Simulation summary

| Crystal | System | Method | Remark | Result |
|---|---|---|---|---|
| amorphous HfO2 | reaction Hf-O + H2S → Hf-SH + H-O of one molecule with one Hf-O bond, at one 2.01 Å bond picked as typical, with the attacked Hf bonded to 5 O, and the leaving O to 3 Hf at angles of 104° and 137° to the bond, at the transition state | r2SCAN+rVV10 | a learned potential made the glass; other bonds change too; the attacked bond doesn't fully break | imaginary wavenumber with the rest of the glass held still 638 cm-1; distance from the attacked Hf to the leaving O 2.10 Å; distance from the attacked Hf to the molecule's S 2.71 Å; distance from the molecule's S to the transferred H 1.51 Å; distance from the leaving O to the transferred H 1.39 Å |
| amorphous SiBCN with 8% H (modelled as Si28B24N54C8H10) | reaction B-C + CH3OH → B-OCH3 + H-C of one molecule with one B-C bond, at one 1.65 Å bond picked for a low transition state, with the attacked B bonded to 2 N and 1 C, and the leaving C to 3 B and 1 Si at angles of 103°, 113° and 117° to the bond, at the transition state | r2SCAN+rVV10 | the glass is a bond-switching model | imaginary wavenumber with the rest of the glass held still 1008 cm-1; distance from the attacked B to the leaving C 2.42 Å; distance from the attacked B to the molecule's O 1.50 Å; distance from the molecule's O to the transferred H 1.10 Å; distance from the leaving C to the transferred H 1.61 Å |
| amorphous-phase CaMgSi₂O₆ | reaction Ca-O + H2 → Ca-H + H-O of one molecule with one Ca-O bond, at one 2.45 Å bond picked for a low product, with the attacked Ca bonded to 5 O, and the leaving O to 1 Si, 1 Mg and 1 Ca at angles of 98° and 137° to the bond, at the transition state | r2SCAN+rVV10 | a learned potential made the glass; other bonds change too | imaginary wavenumber with the rest of the glass held still 312 cm-1; distance from the attacked Ca to the leaving O 3.46 Å; distance from the attacked Ca to the molecule's attacking H 2.20 Å; distance from the molecule's attacking H to the transferred H 1.56 Å; distance from the leaving O to the transferred H 1.00 Å |
| amorphous-phase GeS₂ | reaction S-S + H2 → S-H + H-S of one molecule with one S-S bond, at one 2.06 Å bond picked for a low transition state, for a low product and as typical, with the attacked S bonded to 1 S and 1 Ge, and the leaving S to 1 S and 1 Ge at an angle of 101° to the bond, at the transition state | r2SCAN+rVV10 | a learned potential made the glass; other bonds change too | imaginary wavenumber with the rest of the glass held still 521 cm-1; distance from the attacked S to the leaving S 3.15 Å; distance from the attacked S to the molecule's attacking H 1.97 Å; distance from the molecule's attacking H to the transferred H 0.85 Å; distance from the leaving S to the transferred H 1.95 Å |
| a-Si:H with C_H = 10 at.% (simulation cell: H₁₂Si₁₀₈) | reaction Si-H + HBr → Si-Br + H2 of one molecule with one Si-H bond, at one 1.49 Å bond picked for a low transition state, with the attacked Si bonded to H at 1.49, Si at 2.32, Si at 2.32 and Si at 2.35 Å, and the leaving H to 1 Si, at the transition state | r2SCAN+rVV10 | a learned potential made the glass; other bonds change too; the highest of 3 saddles; a higher saddle may lie on the way | imaginary wavenumber with the rest of the glass held still 65 cm-1; distance from the attacked Si to the leaving H 1.62 Å; distance from the attacked Si to the molecule's Br 3.87 Å; distance from the molecule's Br to the transferred H 1.75 Å; distance from the leaving H to the transferred H 0.98 Å |
| amorphous-phase Al₃O₃N | reaction Al-O + HBr → Al-Br + H-O of one molecule with one Al-O bond, at one 1.76 Å bond picked as typical, with the attacked Al bonded to 2 O and 2 N, and the leaving O to 3 Al at angles of 93° and 137° to the bond, at the transition state | r2SCAN+rVV10 | a learned potential made the glass; other bonds change too; the attacked bond doesn't fully break | imaginary wavenumber with the rest of the glass held still 643 cm-1; distance from the attacked Al to the leaving O 1.82 Å; distance from the attacked Al to the molecule's Br 2.80 Å; distance from the molecule's Br to the transferred H 1.50 Å; distance from the leaving O to the transferred H 1.54 Å |
| phosphosilicate glass (P/Si molar ratio 0.125, simulated as Si₃₂P₄O₇₄) | reaction P-O + H2S → P-SH + H-O of one molecule with one P-O bond, at the TS for cleavage of one typical P–O bond (length 1.58 Å, P–O–P angle 132°, P center bound to 4 O, departing O to 2 P) | r2SCAN+rVV10 | the glass is a bond-switching model; the highest of 2 saddles; a higher saddle may lie on the way | imaginary wavenumber with the rest of the glass held still 514 cm-1; distance from the attacked P to the leaving O 1.56 Å; distance from the attacked P to the molecule's S 2.75 Å; distance from the molecule's S to the transferred H 1.69 Å; distance from the leaving O to the transferred H 2.91 Å |
| fluorinated silicate glass (SiOF) containing 7 at.% F (Si₃₆F₈O₆₈ cell) | reaction Si-F + H2S → Si-SH + HF of one molecule with one Si-F bond, at one 1.58 Å bond picked as typical, with the attacked Si bonded to F at 1.58, O at 1.61, O at 1.61 and O at 1.61 Å, and the leaving F to 1 Si, at the transition state | r2SCAN+rVV10 | the glass is a bond-switching model | imaginary wavenumber with the rest of the glass held still 660 cm-1; distance from the attacked Si to the leaving F 1.99 Å; distance from the attacked Si to the molecule's S 2.23 Å; distance from the molecule's S to the transferred H 1.50 Å; distance from the leaving F to the transferred H 1.31 Å |